Computed values

With PW91, we obtain for Na3SbO4 (P-43n) (ε_biax = -2% in the (111) plane) a computed band gap of 2.15 eV.
Calculations on corundum-type V2O3 (ferromagnetic (10-10) sheets with alternating magnetization) with GGA-PBE yield a density of 5.018 g/cm³ and a mean distance to the nearest neighbour of 1.965 Å. When V2O3 (corundum, R-3c) is measured, the density is 5.0216 g/cm³ (298 K, X-ray diffraction).
Calculations on Mn2ZnAl (P4/mmm) with SevenNet-l3i5 (machine-learned potential) (remark: doubtful: it relaxed to a cell whose proportions differ from the given one's by over 8%) yield an energy of formation of -0.17 eV/atom.
Calculations on Ru3Ni (Immm) (in the unit cell of Ru3Al) with TPSS yield a computed band gap of 0.00 eV.